Computed values

With r2SCAN+D3(BJ), we obtain for a neutral arsenic interstitial (As_i) in arsenic monosulfide (AsS) [P212121] (32 atoms/cell) a net spin moment of the cell of 1 μB and a largest spin moment on one atom of 0.239 μB.

Calculations on lead-site copper (Cu_Pb) in β-lead dioxide [P42/mnm] (sublattice concentration 1/8) with DFT (r2SCAN) (remark: doubtful: the moment doesn't fit the electron count, so bands are partly filled on this k-mesh) yield a net spin moment of the cell of 0.531 μB and a largest spin moment on one atom of 0.236 μB.

With DFT-PBEsol, we obtain for aluminum-site niobium (Nb_Al) (site 3 of 3) in aluminum tetraoxycarbide (Al4CO4) [Cmc21] (Nb doping level: 6.25%) a net spin moment of the cell of 2 μB.

Calculations on molybdenum-site vanadium in barium molybdate (BaMoO4) [I41/amd] (sublattice concentration 1/8) with DFT-PBEsol yield a net spin moment of the cell of 1 μB and a largest spin moment on one atom of 0.222 μB.

Calculations on germanium-site indium (In_Ge) in germanium disulfide (GeS2) [I-42d] (sublattice concentration 1/16) with hybrid DFT (HSE06) (remark: doubtful) yield a net spin moment of the cell of 1 μB.

With PBEsol+D3, we obtain for a neutral N interstitial in In2GaAl3N6 [Pm] (24-atom cell) a net spin moment of the cell of 1 μB and a largest spin moment on one atom of 0.537 μB.

Calculations on oxygen-site bromine (Br_O) (3-fold site) in fergusonite gadolinium niobate (sublattice concentration 1/16) with DFT (r2SCAN) yield a net spin moment of the cell of 29 μB and a largest spin moment on one atom of 6.765 μB.

Calculations on strontium-site potassium (K_Sr) in brownmillerite In2Sr2O5 [Ima2] (K doping level: 25%) with HLE17 yield a net spin moment of the cell of 0.999 μB and a largest spin moment on one atom of 0.274 μB.